Crystal & Symmetry & System & Theory & Remark & Result \\
\hline
C on S's site beside C on S's site across the layer in free-standing monolayer 2H-MoS2 & - & - & HSE06 & not checked against measurements & formation energy when neutral (from graphite and α-S) 7.50 eV \\
Co3 supported on H-capped Si(111), with a single H atom per top-layer Si atom & - & lowest form found, including any reaction with the surface & PBEsol & the same calculation in r2SCAN+rVV10 missed its lab check; an atom lies within the surface; the lowest form lies wholly beneath the top layer; it reacts with the surface, and a lower structure may well be missing & island binding energy per atom with respect to well-separated adatoms (> 0 if bound) 0.46 eV; per-atom energy with the bulk metal as zero 0.73 eV \\
non-crystalline In–Ga–Zn oxide with [In]:[Ga]:[Zn] = 2:3:1 & - & O atom (bonded to 3 Ga at 1.82 to 1.91 Å), defect-free, quenched sample 6 & LAK on r2SCAN geometries & such values missed their lab check; a learned potential made the glass & ¹⁷O quadrupole coupling C_Q (eQV_zz/h) 4.67 MHz \\
hydroxylated α-Al2O3(0001), with 15.3 bridging OH per nm² & - & reaction O-SiMe3* + [AlMe2(OiPr)]2 → O-Al2Me3(OiPr)2* + SiMe4 (inhibitor's displacement; following O-H* + SiMe3(NMe2) → O-SiMe3* + HNMe2; the grafted Si is bonded to one O of the surface), 1.37 nm² cell & ωB97M-V//r2SCAN+rVV10 & not checked against measurements & activation barrier relative to the adsorbed state 4.06 eV; apparent activation energy (TS relative to the separated reactants) 2.95 eV; E_a,rev (from adsorbed products) 4.47 eV; maximum uphill energy along the full pathway through desorption, from any state to any later one 4.06 eV \\
Si-H bond breaking by aqueous OH⁻ etchant on silicon (SiH(SiH3)F-H cluster model) & - & 3 further explicit waters, etchant at 1 mol/L, associative path & LC-ωPBE-D3(BJ)/SMD//B3LYP-D4 & this method missed its lab check; no saddle was found, so a constrained structure stands in for it & activation free energy ΔG‡ from the isolated reactants to TS1 at 25 °C (H transfer with formation of the Si-O bond) 30.4 kJ/mol; Gibbs energy of the Si–H cleavage transition state (TS2) at 25 °C measured from the reactants at infinite separation 25.3 kJ/mol \\
first intermediate in the aqueous cleavage of the Si-Si bond of Si(NH2)3-SiH3 (a cluster model of silicon-rich nitride) by HF2⁻ & - & 3 further explicit waters, etchant at 1 mol/L, associative path; at this point: adduct & ωB97M-V/SMD//B3LYP-D4 & - & Wiberg bond index of the Si–Si bond to the leaving group 0.88; partial charge on the central Si from IAO population analysis 1.44 e; leaving Si atom charge (IAO) 0.27 e; Si-F WBO (newly formed bond) 0.46 \\
nitrided SiO2 on the (0001) and (000-1) faces of 4H-SiC & - & C atom (bonded to 4 Si at 1.86 to 2.00 Å; 2.8 Å from the defect's centre; 1.3 Å into the 4H-SiC from the interface at the Si face (0001) of 4H-SiC) at interstitial H (charge -1; 1.5 Å into the amorphous SiO2 from the interface at the Si face (0001) of 4H-SiC) in a stack & HSE06 ΔSCF & atoms' shifts narrowly missed their lab check; one small model of the interface; includes a wider rearrangement of the stack; atoms move off their sites & ΔBE(C 1s) vs. the interior average of defect-free 4H-SiC -0.83 eV \\
non-crystalline In–Ga–Zn oxide with [In]:[Ga]:[Zn] = 1:3:2 & - & In atom (bonded to 6 O; 3.98 Å from the defect) at an O vacancy (charge +2; the missing O was bonded to 1 In and 2 Ga; nearest metals In at 2.2 Å, Ga at 2.4 Å, Ga at 2.8 Å, Ga at 2.9 Å and Zn at 3.0 Å) & HSE06 on r2SCAN geometries & such values missed their lab check, which had only other elements; a learned potential made the glass & C_Q(¹¹⁵In) -193 MHz \\
glassy Ga2O3 & - & O atom (neighbours Ga at 1.86 Å (which has 4 O), Ga at 1.92 Å (5 O), Ga at 1.98 Å (6 O)), defect-free, quenched sample 8, 1 eV broadening, energy scale calibrated to ZnO's measured peak & r2SCAN with half a core hole & such values missed their lab check; a learned potential made the glass & oxygen K-edge photoabsorption onset (defined by σ reaching 0.25 Mb) 532.45 eV; centre of gravity of the oxygen K-edge X-ray absorption spectrum over 528–548 eV 539.51 eV; position of the 1st of 2 absorption peaks at the O K edge 534.5 eV; energy position of oxygen K-edge XANES peak 2 of 2 541.1 eV \\
gaseous Ru(acac)(CO) & - & name: (acetylacetonato)(carbonyl)ruthenium & G0W0@ωB97X-D3(BJ)//ωB97X-D3(BJ) & not checked against measurements & BE of occupied level 13 (levels counted from the highest, degeneracies grouped) 14.4 eV; BE of occupied level 14 (levels counted from the highest, degeneracies grouped) 14.6 eV; BE of occupied level 15 (levels counted from the highest, degeneracies grouped) 14.8 eV; BE of occupied level 16 (levels counted from the highest, degeneracies grouped) 15.2 eV; BE of occupied level 17 (levels counted from the highest, degeneracies grouped) 16.2 eV; BE of occupied level 18 (levels counted from the highest, degeneracies grouped) 16.7 eV \\
amorphous SiO_x (x = 1.5) in a supercell of composition Si44O66 & - & one triplet O2 molecule, at one cell's bottleneck, in a ring of 7 Si and 5 O atoms, centred 1.99 Å from the nearest atom of the undisturbed glass, closest contact O to O 2.43 Å & r2SCAN on r2SCAN+rVV10 geometries & not checked against measurements; the glass is a bond-switching model; the search can miss sites where the gas takes an electron or reacts & permeation activation energy E_P (maximum along the most favorable pathway through the glass, measured from the free gas) 1.19 eV; overall diffusion barrier along the optimal minimum-energy path (MEP) through the glass, referenced to the lowest-energy site 1.29 eV \\
hexagonal Ru & P63/mmc, #194 & arsenic atoms randomly occupying ruthenium lattice sites, 3.1 per 100 lattice sites, atoms at rest, averaged over directions & PBEsol + Kubo-Greenwood & - & ρ_0 26.6 micro-ohm cm; residual electrical resistivity normalized by defect concentration 8.5 μΩ cm per % of sites \\
hydroxylated (-111)-oriented monoclinic HfO2 surface with 2.3 × 10¹⁴ terminal and 2.3 × 10¹⁴ bridging OH per cm² & - & band of the torsion of OH bonded to Hf (mixed with the Hf-O stretch of OH bonded to Hf; 3 modes per cell), 1.3 nm² cell & rev-vdW-DF2 & such values missed their lab check in r2SCAN+rVV10 & intensity-weighted mean harmonic frequency 530 cm-1 \\
mixed adlayer of H2S, SH and H on sphalerite-structure ZnS(110), formed by adsorbing one molecule per top-layer Zn and dissociating a third of the molecules & - & band of the scissor of SH2 bonded to Zn (3 modes per cell) at the reacting site after the step S-H* + MoO2Cl2 → S-MoO2Cl* + HCl, 1.2 nm² cell & r2SCAN+rVV10 & the product may have lower forms & harmonic vibrational frequency of the band's lowest mode 1154 cm-1; highest harmonic frequency in the band 1170 cm-1 \\
N2H4 adsorbed on Ge(100)-(2×1), with one OH and one H on each dimer, and every OH on the same side of the row & - & coverage 0.78 per nm², intact & rev-vdW-DF2//r2SCAN+rVV10 & not checked against measurements & adsorption energy (negative if bound) -0.80 eV \\
amorphous Ga-Zn-O with Ga:Zn = 1:2 & - & Zn atom (bonded to 4 O; 3.42 Å from the defect) at interstitial H (charge -1; as a hydroxyl; nearest metals Zn at 2.4 Å, Zn at 2.5 Å, Ga at 2.6 Å, Zn at 2.7 Å and Ga at 3.2 Å) & HSE06 on r2SCAN geometries & such values missed their lab check; a learned potential made the glass; the structure isn't a minimum in HSE06; metals trap two of the electrons, and in HSE06 such forms are almost never as stable as charge +1; includes a lasting rearrangement of the glass & ⁶⁷Zn quadrupolar coupling constant C_Q 16.5 MHz \\
gas-phase silyl group transfer between MoI4 and SiH2Cl2 producing Mo(SiHCl2)I3 and HI & - & - & ωB97M-V//ωB97X-D3(BJ) (ωB97X-V for some structures) & - & Eckart tunnelling correction κ for the highest-energy TS at 100 °C 1; Eckart tunnelling correction κ for the highest-energy TS at 200 °C 1; Eckart tunnelling correction κ for the highest-energy TS at 300 °C 1; Eckart tunnelling correction κ for the highest-energy TS at 400 °C 1 \\
hydroxylated (-111) surface of monoclinic ZrO2 with 4.5 bridging OH groups per nm² & - & Si atom (bonded to 3 H and Si, and to 2 O of the surface) of intact adsorbed Si2H6, coverage 0.75 per nm² & r2SCAN ΔSCF on r2SCAN+rVV10 geometries & its lab check passed, but had no case like this; a bond of the surface opens & Si 2p3/2 binding energy (referenced to the vacuum level of the adsorbate-free surface, calibrated to one measured line) 104.96 eV \\
A-La2O3 & - & Cu incorporated on the La sublattice, charge +1, spin 1/2, about C1 symmetry, nucleus: La with 7 O at 2.34 to 2.82 Å, 2.73 Å from the atom with the most spin & DD-PBE0 on HSE06 geometries & a lower, rearranged state exists; the isotropic part lacks core polarization & isotropic hyperfine constant a_iso of ¹³⁹La -11.4 MHz; ¹³⁹La dipolar hyperfine term A_dip (A∥ = A_iso + 2A_dip) -1.20 MHz \\
GaS multilayer of 4 layers with stacking sequence AbbA, CaaC, AccA, CaaC & - & sites lettered from the bottom, anions in capitals & rev-vdW-DF2 & not checked against measurements & a (constrained to the monolayer lattice constant a_ML) 3.600 Å; electrostatic potential of the top vacuum region relative to the bottom one 14.4 mV; vertical electric polarisation P_2D (upwards taken as positive) 0.128 pC/m \\
4H-SiC & P63mc & Ti on Si's site next to interstitial C, in its lowest form at each charge & HSE06 & not checked against measurements & change in defect formation energy at -1.5% volumetric strain under hydrostatic deformation, charge state -1, Fermi level at the VBM 375 meV; change in defect formation energy at +1.5% volumetric strain under hydrostatic deformation, charge state -1, Fermi level at the VBM -366 meV; formation enthalpy change of the defect in charge state -1 with -2% equibiaxial strain in the (001) plane, Fermi energy at the valence-band edge 1131 meV; formation enthalpy change of the defect in charge state -1 with +2% equibiaxial strain in the (001) plane, Fermi energy at the valence-band edge -1280 meV; change in defect formation energy at -1% strain under uniaxial stress along [100] for charge state -1, most favorable orientation, Fermi level at the VBM 38 meV; change in defect formation energy at +1% strain under uniaxial stress along [100] for charge state -1, most favorable orientation, Fermi level at the VBM -342 meV \\
a-SiBCN containing 8 at.% H (Si28B24N54C8H10 cell) & - & reaction Si-N + HBr → Si-Br + H-N of one molecule with one Si-N bond, at the bond with the lowest transition state found & PBE0-D3(BJ) on r2SCAN+rVV10 geometries & barely checked against measurements; the glass is a bond-switching model; this glass's gap and easiest reactions may be those of defects; probably about 0.2 eV too low, to judge by coupled cluster on molecules; the molecule may have easier ways to react; the attacked bond doesn't fully break & E_act with respect to the molecule's most favorable state next to the bond 0.15 eV \\
diamond(111), with one H on each top C atom, after adsorbing 4.6 H per nm² & - & removal of one surface atom as CH4(g), 0.88 nm² cell & rev-vdW-DF2//r2SCAN+rVV10 & not checked against measurements; a rebuilt layer, which a real surface needn't reach; an upper bound & removal energy of the most easily removed site found, with surface species providing any ligands 2.50 eV \\
clean (10-10) surface of AlN & - & Ru atom (bonded to 9 C, and to Al of the surface) of intact adsorbed Ru(EtCp)2, coverage 0.59 per nm² & HSE06 ΔSCF on r2SCAN+rVV10 geometries & not checked against measurements; partly dissociated, with a bond stretched by over 18%; less sure for a transition metal in a compound & core-level Ru 3d5/2 binding-energy shift (relative to Ru bonded to 10 C in gaseous Ru(EtCp)2) -0.54 eV \\